Within r2SCAN meta-GGA, the Ni-Os-Ir compound NiOsIr<sub>2</sub> (No. 139) is found to have a volume of 13 Å3/atom.

monoclinic Na<sub>2</sub>CO<sub>3</sub> was studied in HSE06 hybrid DFT, where its calculated minimum direct band gap equals 6.06 eV.